1. BN (P-6m2), biaxial ε∥ = -2.4%, (0001) plane: rev-vdW-DF2 (remark: doubtful) lattice parameter c 6.467 Å [expt.: unstrained BN (α, hexagonal, P-6m2): a = 2.504, c = 6.661 Å]
2. Ag3In5 (Amm2): DFT (PBEsol) (remark: doubtful) lattice parameter c 11.54 Å